1. MeBCl2 at 100 °C: PySCF (B3LYP, small basis) energy of reaction on the oxide -0.48 eV, log₁₀ S (selectivity for oxide) -2.25, log₁₀ of the exposure P·t required to coat the hole, in Pa·s 5.43
2. B(C(C(F)(F)F)C(F)(F)F)(N(C)CC(F)(F)F)2, 450 °C: our DFT code (PBE-D3) energy of reaction on the oxide -0.51 eV, log₁₀ S (selectivity for oxide) 1.78, log₁₀ of the exposure P·t required to coat the hole, in Pa·s 9.59, log10 of the fractional coverage θ on the less reactive surface -1.31
3. B(SCC(F)(F)F)3 (process temp. 350 deg C): B3LYP-D3(BJ) energy of reaction on the oxide -0.68 eV
4. trichloro(dimethylamino)germane at 450 °C: B3LYP-D3(BJ) energy of reaction on the oxide -0.24 eV
5. Ge(iPr)Cl2(NHEt), 200 °C: B3LYP-D3(BJ) energy of reaction on the oxide -0.39 eV
6. SnMe3(OCH2CF3), 250 °C: B3LYP-D3(BJ) energy of reaction on the oxide -0.27 eV
7. GeHF2(NEt2), 450 °C: PySCF (B3LYP, small basis) energy of reaction on the oxide -0.38 eV, log₁₀ S (selectivity for oxide) 1.83, log₁₀ of the exposure P·t required to coat the hole, in Pa·s 3.55
8. (methylamino)trifluorosilane (200 °C): our DFT code (PBE-D3) energy of reaction on the oxide -0.50 eV, log₁₀ S (selectivity for oxide) 1.62, log₁₀ of the exposure P·t required to coat the hole, in Pa·s 6.10, log10 of the fractional coverage θ on the less reactive surface -1.15
9. MeNHGeMe3 precursor at a temperature of 150 °C: PySCF (B3LYP, small basis) energy of reaction on the oxide -0.57 eV, log₁₀ S (selectivity for oxide) 11.7, log₁₀ of the exposure P·t required to coat the hole, in Pa·s 7.54, log10 of the fractional coverage θ on the less reactive surface -11.2